Within r²SCAN on r²SCAN+rVV10 geometries, a surface Rh atom (bonded to 9 Rh, and to 2 C of the adsorbate; 0.2 Å above the adsorbate-free surface's top heavy atom; one of 2 alike) beside intact adsorbed pyrrole on adsorbate-free Rh (111) facet (coverage 1.01 per nm²) is found to have a ground-state q_Bader(Rh) of 0.06 e and a Bader atomic charge q(Rh) in the core-hole final state, hole charge counted of -0.06 e.